DFT results

AlN(0001) with every outermost Al singly capped (NH2:NH3 = 3:1), after adsorptive uptake of 4.0 HCl nm⁻², 1.00 nm² cell; HSE06//r²SCAN+rVV10 (remark: the polar slab has an unscreened field); shift of the vacuum level from the unmodified surface, relative to the potential deep in the slab: 0.98 eV